Computed values

reaction of water with SiF3–CH(SiH3)2 (model compound for SiC or SiCO) that cleaves the Si–C linkage in aqueous solution, 3 further explicit waters, in pure water, a second alternative to the lowest path found, associative path by PBE0-D3(BJ)/SMD//B3LYP-D4 (remark: this method missed its lab check) → maximum Gibbs energy rise from the reactants or any minimum to a later transition state at 25 °C 157.1 kJ mol⁻¹
Si–Ge bond oxidation in Si(GeH3)(OH)2-GeH3 (SiGe cluster model) by aqueous H2SO5, 3 further explicit waters, etchant at 1 mol/L, its parts already together, one-step oxidation by ωB97M-V/SMD//B3LYP-D4 (remark: this method missed its lab check; a structure keeps a stray imaginary mode; ωB97M-V's barriers for Ge and SiGe are far above those from measured etch rates) → maximum Gibbs energy rise from the reactants or any minimum to a later transition state at 25 °C 97.6 kJ mol⁻¹, log10 of the pseudo-first-order Eyring rate constant per bond in s⁻¹ at 25 °C and 1 mol/L preassociated etchant -4.3